Task: estimate the r2SCAN+rVV10 result for the reaction Si-O + H2O → Si-OH + H-O of one molecule with one Si-O bond in porous OSG (SiCOH) with CH3/Si = 2/3 (Si₂₇C₁₈O₄₅H₅₄ cell) (a single typical 1.63 Å bond between the attacked Si (bound to 3 O, 1 C) and the leaving O (bound to 2 Si, bond angle 133°)) (remark: this method missed its lab check on reaction energies; the glass is a bond-switching model).
Answer: reaction energy ΔE referenced to the isolated molecule and the bare glass, negative if favorable -0.04 eV